First-principles data

r2SCAN ΔSCF run on In-Zn-O in the amorphous phase (In:Zn at. ratio 1:3), In atom (with a share of the trapped electrons; neighbours O at 2.14, 2.20, 2.21 and 2.38 Å; nearest metal Zn at 2.81 Å; 1.89 Å from the defect) at an O vacancy with one H 2.2 Å away (charge -1; as H on metal; the missing O was bonded to 1 In and 3 Zn; the metals nearest to the vacant site are Zn at 1.6 Å, In at 1.9 Å, Zn at 2.1 Å, Zn at 2.2 Å and Zn at 3.2 Å) (remark: not checked against measurements; a learned potential made the glass; the structure isn't a minimum in HSE06; it may ionize in a larger cell; metals trap two of the electrons, and in HSE06 such forms are almost never as stable as charge +1; without the cell's charged background, about 0.2 eV higher per unit of positive charge) finished: core-level In 3d binding-energy shift (relative to its element's mean in the defect-free film) = -0.50 eV
harmonic transition-state theory on optB88-vdW//rev-vdW-DF2 run on SiCl2CH2CHCH2* dissociation to CH2CHCH2* and SiCl2* on the mixed Ni/Si termination of NiSi(010) (b < a < c setting) (remark: the same calculation in rev-vdW-DF2 missed its lab check on barriers; the saddle has no imaginary mode on a rigid slab) finished: log10 of the forward rate constant in s⁻¹ (200 °C) = 0.3, log10 of the forward rate constant in s⁻¹ (300 °C) = 2.4, log10 of the forward rate constant in s⁻¹ (400 °C) = 4.0, log10 of the backward rate constant in s⁻¹ (300 °C, per site at unit coverages) = 3.8
r2SCAN + T-matrix and Boltzmann transport run on zincblende Ge0.5Si0.5 in F-43m, S(Ge), ordered model, neutral, 1e20 defects/cm³, 300 K, relaxation-time approximation (remark: this method missed its lab check; rough, as its electronic state depends on the k-points; the real, disordered material conducts heat much less well; rough, as a distortion around the defect is nearly unstable; sensitive to a small gap between the defect's levels) finished: phonon frequency (below which 50% of the heat is carried) = 3.0 THz, phonon mean free path (below which 50% of the heat is carried) = 34 nm
DD-PBE0 on HSE06 geometries run on β-Si3N4 in P6_3/m, nearest-neighbor P(Si)–Ti(Si) pair, charge 0, spin 1/2, about C1 symmetry, nucleus: Ti with 4 N at 1.91 to 1.98 Å, part of the defect and with the most spin (remark: transition-metal guests' couplings missed their lab check; the orbital term is left out, and may be large) finished: axial ⁴⁷Ti hyperfine coupling b (A∥ = a + 2b) = -14.2 MHz
HSE06+D3(BJ)//r2SCAN+rVV10 run on a 4-atom Mg cluster on bare GaAs(110), unreacted with the surface (remark: the same calculation in r2SCAN+rVV10 missed its lab check; a larger cell may hold a lower, longer shape; the heaped form may be barely stable, or a saddle; the flat form isn't level) finished: energy of the heaped or upright form less the flat-lying form = 1.59 eV
PBEsol (partly with r2SCAN force constants) + T-matrix run on 3C-SiC in F-43m, Cl(C), charge +2, 1 unpaired electron (remark: not checked against measurements; the defect's scattering is probably a little low; a charged defect's resonance can depend on the cell's size; leaves out scattering by the defect's spin or reorientation; from a small supercell, whose images affect the defect strongly) finished: lowest resonant phonon-scattering frequency (sharp or broad, from the scattering phase shifts) = 6.1 THz
DD-PBE0 on r2SCAN geometries run on single interstitial W atom in a-Si2N2O, charge +1, Fermi level at mid-gap, mean over cells' lowest sites (remark: not checked against measurements; a learned potential made the glass; the guest binds to a flaw of the glass in some cells) finished: solution energy (against a free W atom) = -3.88 eV
TASK run on an O vacancy with added H near the interface of amorphous ZrO2 on amorphous SiO2, 0.3 Å into the amorphous ZrO2 from interface 1 (remark: one site in one model; the passivant doesn't stay bonded at the defect; includes a wider rearrangement of the stack; the same calculation in HSE06 missed its lab check) finished: transition level above valence band of amorphous ZrO2 (+3/+1) = 1.92 eV
DFT-HSE06 run on La,W-codoped polar orthorhombic HfO2 (Pca2₁) with 6.25% La and 3.12% W on the cation sites, stress-free, one quasi-random Hf29La2WO64 cell, single domain, axis 1 the long one and 3 along the polarization as counted from fluorite (remark: not checked against measurements) finished: piezoelectric constant e33 = -1.61 C/m², piezoelectric constant e31 = -2.71 C/m², piezoelectric constant e32 = -1.67 C/m², piezoelectric constant e15 = -0.42 C/m², piezoelectric constant e24 = 0.43 C/m²
r2SCAN+rVV10 run on individual Si atom on a suspended, defect-free single-layer h-BN membrane (remark: r2SCAN+rVV10 missed the one such barrier measured; bonds of the sheet break open) finished: energy relative to the free atom (at the transition state for passing through) = 4.72 eV
rev-vdW-DF2 run on Rh(hfac)(CO)2 adsorbed on Rh(111) precovered with 4.5 C2H5 per nm², 1.57 nm² cell, hfac: hexafluoroacetylacetonate finished: shortest bond from adsorbate Rh to surface Rh = 2.70 Å, shortest bond from adsorbate C to surface Rh = 1.92 Å, longest Rh-C bond length within the adsorbate = 2.03 Å, longest C-O bond length within the adsorbate = 1.27 Å, Rh-O bond length within the adsorbate = 2.12 Å, longest C-C bond length within the adsorbate = 1.55 Å
DFT-r2SCAN run on amorphous form of InGaZnO4, Zn atom (bonded to 4 O; 3.81 Å from the defect) at an O vacancy holding one H (charge -1; as H on metal; the missing O was bonded to 2 Ga and 1 Zn; nearest metals Ga at 1.4 Å, Zn at 1.9 Å, Ga at 2.3 Å, Ga at 3.0 Å and Zn at 3.4 Å) (remark: not checked against measurements; a learned potential made the glass; it may ionize in a larger cell; metals trap two of the electrons, and in HSE06 such forms are almost never as stable as charge +1; without the cell's charged background, about 0.2 eV higher per unit of positive charge; with the core hole its sign may differ) finished: initial-state Zn 1s binding-energy shift (relative to its element's mean in the defect-free film) = -0.07 eV, initial-state Zn 1s binding-energy shift (relative to the same atom without the defect) = -0.24 eV
rev-vdW-DF2 run on bond scission in adsorbed CH2CHCC yielding CHCHCC* + H* on the Si/Ti-terminated (131) plane of the C54 polymorph of TiSi2 (Miller indices for a < b < c) (remark: this method missed its lab check) finished: activation barrier from the adsorbed reactant = 0.62 eV
DD-PBE0 on r2SCAN geometries run on single interstitial Ir atom in a-Hf2Si2O5N2, charge +1, mean over cells (remark: not checked against measurements; a learned potential made the glass; a lower path may be missing) finished: barrier to migrate 10 Å from its lowest site = 3.30 eV
DD-PBE0 on HSE06 geometries run on wurtzite AlN, nearest-neighbor Ge(Al)–Y(Al) pair, charge 0, spin 1/2, about C1 symmetry, nucleus: Ge with 4 N at 1.91 to 1.96 Å, part of the defect and with the most spin (remark: this charge is never the stable one; the sign means little, as η is near 1) finished: quadrupole coupling eQVzz/h of ⁷³Ge = 23.1 MHz
rev-vdW-DF2 run on α-cristobalite SiO2(101) with 4.9 single silanols per nm², band of the symmetric C-H stretch of CH3 bonded to Si (3 modes per cell) at the reacting site before the step O-SiMe3* + AlCl3 → O-AlCl2* + SiMe3Cl (earlier: SiMe3(NMe2) binds at O-H and loses NMe2 as HNMe2), 1.6 nm² cell finished: mean length of the stretching bonds = 1.103 Å
PBE0-D3(BJ)//ωB97X-D3(BJ) run on ligand redistribution WO2Cl2(g) + GeH4(g) → WH(O)2Cl(g) + GeH3Cl(g) (remark: not checked against measurements) finished: activation enthalpy at 298 K (from separated reactants, singlet path) = 110.5 kJ/mol
HISS + transition-state theory with a kT/h prefactor run on vacant O site near the junction of SiO2 with the (001) surface of Ge, 0.5 Å into the amorphous SiO2 from interface 1, total charge 0, reaction: Si-Ge + H2O → Si-OH + H-Ge (remark: one path at one site in one model; may include a change elsewhere in the stack; more than one step, with one saddle converged; not checked against measurements) finished: log10 of the zero-point-corrected forward rate per second (at 125 °C) = 1.2, log10 of the zero-point-corrected forward rate per second (at 400 °C) = 6.2, log10 of the zero-point-corrected reverse rate per second (at 125 °C) = -7.3, log10 of the zero-point-corrected reverse rate per second (at 400 °C) = 1.2
G0W0@ωB97X-D3(BJ)//ωB97X-D3(BJ) run on gaseous TiF4(SMe2), name: (dimethyl sulfide)tetrafluorotitanium (remark: not checked against measurements) finished: binding energy of occupied level 7 (counted from the highest, with levels of like energy grouped) = 15.0 eV, binding energy of occupied level 8 (counted from the highest, with levels of like energy grouped) = 15.3 eV, binding energy of occupied level 9 (counted from the highest, with levels of like energy grouped) = 15.4 eV, binding energy of occupied level 10 (counted from the highest, with levels of like energy grouped) = 15.5 eV, binding energy of occupied level 11 (counted from the highest, with levels of like energy grouped) = 15.6 eV, binding energy of occupied level 12 (counted from the highest, with levels of like energy grouped) = 16.0 eV
r2SCAN-D4/SMD//B3LYP-D4 run on the aqueous cleavage of the Ge-H bond of Ge(GeH3)3-H (a cluster model of germanium) by OH⁻ with N(CH3)4⁺, 3 further explicit waters, etchant at 1 mol/L, its parts already together, direct path with no adduct (remark: this method missed its lab check; ωB97M-V's barriers for Ge and SiGe are far above those from measured etch rates) finished: Gibbs energy barrier at 25 °C (largest rise from the reactants or any minimum reached first) = 114.9 kJ/mol, log10 of the Eyring rate per bond in s⁻¹ (25 °C, 1 mol/L of preassociated etchant) = -7.3
PBE0-D3(BJ)/SMD//B3LYP-D4 run on the aqueous cleavage of the Sc-N bond of Sc(OH)2(H2O)-NHSc(OH)2(H2O) (a cluster model of ScN) by H2O2 (keeping its O-O bond), 3 further explicit waters, etchant at 1 mol/L, a path on which the metal first binds the new group (remark: this method missed its lab check; the change with temperature is unreliable; the metal has fewer neighbors than in many solids, so may react far more easily than its film; the metal may hold too few waters; ωB97M-V's barriers on metals are below measured ones; forms with a further bridge, which can be much lower, were left out) finished: log10 of the Eyring rate per bond in s⁻¹ (80 °C, 1 mol/L of etchant) = 5.5
PBEsol at r2SCAN's lattice run on cubic BAs in F-43m, nearest-neighbor Si(B)–H(i) pair, charge 0, C3v symmetry, local vibrational mode: the 2nd highest of 4, a bend or wag of H across its bond to Si, 2-fold degenerate finished: harmonic wavenumber (64-site cell, one k-point) = 1045 cm-1
rev-vdW-DF2 run on adsorbed SiH2Cl2 on tetragonal WSi2(112) (Si termination, 12.9 O/nm² preadsorbed), 1.24 nm² cell (remark: the surface itself rearranges; may include a further rebuilding of the surface) finished: longest Cl-Si bond length within the adsorbate = 2.08 Å, Si-H bond length within the adsorbate = 1.48 Å
r2SCAN+rVV10 run on isolated slab with 6 metal-atom layers built from bulk ferroelectric Pca21 ZrO2 in the (001) orientation, polar axis c, 1×2 cell, with 2 × (OH⁻ added on the positive face and H⁺ added on the negative face), doped with 1 N for O and 1 F for O per 53 Å² cell, dopants in the outermost cation layer at the polarization's positive face (remark: not checked against measurements; includes a lasting rearrangement of the host; sensitive to the arrangement of H; the k-mesh can miss a band edge) finished: ionisation energy (polarization's positive face) = 6.32 eV, ionisation energy (polarization's negative face) = 5.91 eV, electron affinity (polarization's positive face) = 2.28 eV, electron affinity (polarization's negative face) = 1.86 eV, calculated band gap (counting any surface states) = 4.04 eV
transition-state theory with Eckart tunneling on ωB97M-V//ωB97X-D3(BJ) run on gas-phase reaction between B(CH3)3 and GeH2 yielding the insertion product CH3B(CH3)GeH2CH3 (remark: this method missed its lab check on rates; overstated, as the saddle lies below the reactants; may be far slower at low pressure) finished: log10 of the reaction probability per collision (100 °C, high-pressure limit) = -0.2, log10 of the reaction probability per collision (200 °C, high-pressure limit) = -0.9, log10 of the reaction probability per collision (300 °C, high-pressure limit) = -1.6, log10 of the reaction probability per collision (400 °C, high-pressure limit) = -2.0
optB88-vdW//PBE0-D3(BJ) run on the gas-phase reaction CH3CH2N(CH3)CH3 → N(CH3)2 + C2H5 finished: reaction enthalpy at 298 K = 306.8 kJ/mol
rev-vdW-DF2 run on elementary step Ir(acac)(CO)2* → Ir(CO)2* + acac* on Ir(111) predosed with O to 5.0 per nm², 1.61 nm² cell, acac: acetylacetonate (remark: this method missed its lab check on clean surfaces' barriers; only an estimate, as no saddle converged) finished: activation barrier from the adsorbed reactant = 1.07 eV, energy of the transition state relative to the gas-phase reactant = -1.42 eV, energy of the transition state less that on the clean surface, both relative to the gas = 0.40 eV
r2SCAN ΔSCF on r2SCAN+rVV10 geometries run on hydroxylated monoclinic HfO2 (-111) facet with 2.3 terminal OH and 2.3 μ-OH groups per nm², C atom (bonded to 4 C; one of 2 alike) of intact adsorbed 2,2,6,6-tetramethyl-3,5-heptanedione (enol), coverage 0.57 per nm² (remark: not checked against measurements; at best metastable, as a reacted form is lower) finished: core-level C 1s binding-energy shift (relative to C bonded to 4 C in gaseous Hthd, a mean over 2 such atoms) = -0.01 eV, initial-state part of the C 1s shift (relative to C bonded to 4 C in gaseous Hthd, a mean over 2 such atoms) = 0.88 eV, final-state (screening) part of the C 1s shift (relative to C bonded to 4 C in gaseous Hthd, a mean over 2 such atoms) = -0.89 eV
LAK on r2SCAN geometries run on amorphous In-Ga oxide (In:Ga = 3:1), In atom (bonded to 5 O; 3.41 Å from the defect) at interstitial H (charge -1; as H on metal; nearest metals In at 1.8 Å, In at 1.9 Å, Ga at 2.8 Å, In at 3.1 Å and In at 3.4 Å) (remark: such values missed their lab check, which had only other elements; a learned potential made the glass; usually not the lowest form at this charge; the sign means little, as η is near 1) finished: quadrupole coupling C_Q of ¹¹⁵In = -235 MHz
harmonic transition-state theory on r2SCAN+rVV10//rev-vdW-DF2 run on formation of HCO* and OH* from HCOOH* on molybdenum (110) precovered with CO at an areal density of 7.1 × 10¹⁴ cm⁻², 1.12 nm² cell (remark: the same calculation in rev-vdW-DF2 missed its lab check on clean surfaces' barriers; any barrier to entering the layer is left out) finished: log10 of the reaction probability per collision from the gas (300 °C, if the layer doesn't block it) = 0.0
DFT-r2SCAN run on polar orthorhombic (Pca21) Hf0.5Zr0.5O2 with Ho on 18.8% of the cation sites and compensating vacancies on 4.69% of the O sites, stress-free, one quasi-random Hf13Zr13Ho6O61 cell, single domain, axis 1 the long one and 3 along the polarization as counted from fluorite (remark: not checked against measurements; the polar phase is strongly distorted; a more distorted form of the stress-free polar phase is lower) finished: piezoelectric constant e31 = 0.09 C/m², piezoelectric constant e32 = -0.43 C/m², piezoelectric constant e15 = 0.10 C/m², piezoelectric constant e24 = 0.42 C/m²
DFT-r2SCAN run on amorphous Ga-Zn oxide (Ga:Zn = 2:1), Ga atom (bonded to 4 O at 1.78 to 1.91 Å), defect-free, quenched sample 7 (remark: such values missed their lab check; a learned potential made the glass) finished: quadrupole coupling C_Q of ⁷¹Ga = 20.7 MHz, field-gradient asymmetry η = 0.74